Calculated properties

According to HSE06, V_O–F complex near the a-SiO₂/a-InGaZnO₄ interface, model 2 (at a depth of 5.7 Å in amorphous SiO₂ from interface 2) (remark: one site in one model; not checked against measurements) has an energy required to remove the F atom to a free neutral atom at fixed defect charge +1 of 6.90 eV, an energy required to remove the F atom to a free neutral atom at fixed defect charge 0 of 5.39 eV, a dissociation energy for release of a free F atom, E_F = E_VBM of a-InGaZnO₄ of 4.09 eV, an E_bind of F (isolated-atom reference, positive = stable against loss of the atom), E_F at mid-gap of amorphous InGaZnO₄ of 5.41 eV and a fluorine binding energy (positive when bound, relative to the free atom) for E_F at the bottom of the conduction band of amorphous InGaZnO₄ of 6.61 eV.
According to r2SCAN, O-deficient site (V_O) with added F close to the a-Al₂O₃/a-InGaZnO₄ interface (at a depth of 1.5 Å in amorphous InGaZnO₄ from interface 1) (remark: one site in one model; a nearby site is lower; a lower state of another sort isn't counted; a lower structure may be missing; not checked against measurements) has a dissociation energy for release of a free F atom, E_F = E_VBM of a-InGaZnO₄ of 4.12 eV, an E_bind of F (isolated-atom reference, positive = stable against loss of the atom), E_F at mid-gap of amorphous InGaZnO₄ of 4.88 eV and a fluorine binding energy (positive when bound, relative to the free atom) for E_F at the bottom of the conduction band of amorphous InGaZnO₄ of 5.63 eV.